1. a-Al2O3-coated a-InGaZnO4, O atom (bonded to 2 Ga at 1.88 to 1.89 Å and 1 Zn at 1.94 Å; 3.2 Å from the defect's centre; 1.1 Å into the amorphous InGaZnO4 from the interface) at an O vacancy with added S (charge 0; 0.3 Å into the amorphous Al2O3 from the interface) in a stack: r2SCAN ΔSCF on HSE06 geometries (remark: atoms' shifts narrowly missed their lab check; one small model of the interface; includes a wider rearrangement of the stack) O 1s chemical shift from the average binding energy in the bulk-like region of the amorphous InGaZnO4 in the absence of the defect -0.62 eV
2. baddeleyite-type HfO2, Lu_Hf-F_O complex, charge +1, spin 1/2, on the O site with 3 Hf at a mean 2.08 Å, about C1 symmetry, nucleus: Lu with 6 O at 2.14 to 2.38 Å and 1 F at 2.22 Å, part of the defect, 2.38 Å from the atom with the most spin: DD-PBE0 on HSE06 geometries (remark: the isotropic part lacks core polarization) ¹⁷⁵Lu isotropic hyperfine coupling constant A_iso -17.9 MHz, anisotropic ¹⁷⁵Lu hyperfine constant b (A∥ = a + 2b) 5.23 MHz
3. polar Pca2₁ HfO2 with cation-site fractions of 6.25% La and 6.25% Nb, epitaxially strained to the (001) plane of the polar phase at -2% biaxial strain, in its own lowest-energy orientation, single Hf28La2Nb2O64 SQS: HSE06 on r2SCAN+rVV10 geometries (remark: not checked against measurements) calculated energy gap (counting any defect levels) 4.58 eV
4. 2H-MoSe2 (P63/mmc) with N on 1% of the Se sites (3.2×10²⁰ cm⁻³), bulk layered crystal, periodic array of neutral dopants, at the undoped r2SCAN+rVV10 lattice, no spin-orbit coupling: LAK on r2SCAN+rVV10 geometries (remark: not checked against measurements; its carriers are neither clearly free nor bound) calculated eigenvalue gap between occupied and empty bands of the doped system on the k-mesh used 0.084 eV
5. cubic In2O3, point defect Bi_In, indium site of C2 point symmetry, defect with charge +2 e: PBEsol Bi self-force constant along the softest principal axis 24.4 eV/Å², on-site force constant of Bi along the intermediate principal axis 27.3 eV/Å², Bi self-force constant along the stiffest principal axis 30.3 eV/Å²
6. CCCH2CC(O)O adsorbate on Ir(100): rev-vdW-DF2 Bader net charge Q_ads -1.12 e, ΔWF on adsorption, 1.19 nm² per adsorbate 0.06 eV, upper end of the adsorbate's harmonic vibrational spectrum 2994 cm-1
7. oxygen vacancy (V_O) in amorphous indium magnesium oxide with In:Mg = 5:1: r²SCAN (remark: a learned potential made the glass; probably too shallow; leaves out levels buried in the valence band; some of its traps are shallow in r2SCAN, and may ionise in a larger cell) σ_sites of the occupied KS defect level, charge 0 0.27 eV
8. amorphous indium gallium zinc oxide with an atomic ratio of In:Ga:Zn = 1:4:1, O atom (bonded to 3 Ga; 2.34 Å from the defect) at interstitial H (charge -1; as H on metal; nearest metals Ga at 1.6 Å, Zn at 2.4 Å, Ga at 2.8 Å, Zn at 2.9 Å and Ga at 3.0 Å): r²SCAN (remark: such values missed their lab check; a learned potential made the glass; usually not the lowest form at this charge) NQCC C_Q for ¹⁷O 5.62 MHz, quadrupole asymmetry parameter η 0.14
9. pristine InAs(110) surface, etch step *AsH2 + *AsH → *As + AsH3(g) (AsH3 forming from AsH2 and a neighbouring AsH; once the site has reacted with 3 HBr), surface unit cell of 1.57 nm²: transition-state theory on rev-vdW-DF2//r2SCAN+rVV10 (remark: not checked against measurements; a higher saddle may lie on the way; the initial surface may have a lower form) log10(k [s⁻¹]) of the activated step at 25 °C -5.2, log10(k [s⁻¹]) of the activated step at 250 °C 2.9, log10(k [s⁻¹]) of the activated step at 600 °C 7.2
10. otherwise H-saturated Ge(001)(2×1), reaction SiH2Cl2(g) → SiH2Cl* + Cl* (dissociative adsorption; SiH2Cl goes to the Ge atom and Cl to the B atom) at the two atoms of one dimer (bare Ge and bare B), surface cell area 2.56 nm²: r2SCAN+rVV10 (remark: this method missed its lab check on barriers) activation barrier relative to the adsorbed state 0.46 eV, apparent activation energy (TS relative to the separated reactants) 0.09 eV, overall energy barrier (largest rise from any state to a later one) 0.46 eV
11. hydroxylated hexagonal La2O3(0001), with 10.0 OH per nm², O atom (in C4H13HfN2O; bonded to H and Hf; accepting an H bond from O) of the adsorbed product of the step O-Hf(NMe2)3* + H2O → O-Hf(NMe2)2(OH)* + HNMe2 (earlier: Hf(NMe2)4 binds at O-H and loses NMe2 as HNMe2), coverage 0.83 per nm²: HSE06 ΔSCF on r2SCAN+rVV10 geometries (remark: not checked against measurements; one of several forms of this termination; the surface is metastable, as it has a lower form; the product may have lower forms; a little less sure, as it converged slowly) ΔBE(O 1s) vs. gas-phase H2O (reference O bonded to 2 H) -5.58 eV
12. 3C-SiC (space group F-43m), Va_C-P_Si complex, 3C polytype, charge 0, spin 1/2, about Cs symmetry, nucleus: C with 4 Si at 1.88 to 1.89 Å, 1.89 Å from the atom with the most spin, mean of 2 alike: r2SCAN on HSE06 geometries spin density integrated over the atom's Voronoi cell 0.024 electrons